Formula, Space group, Theory, Atomic volume [Å^3/atom]
cesium astatide, #221, SCAN+rVV10, 50